Compound, Functional, Defect relaxation energy for the first captured electron [eV], Optical trap energy of the first electron [eV], Binding energy [eV]
polar HfO2 with an O3c vacancy next to La (Δμ(O) = −3.8 eV), "r2SCAN (Freysoldt)", 0.984, 2.77, 1.89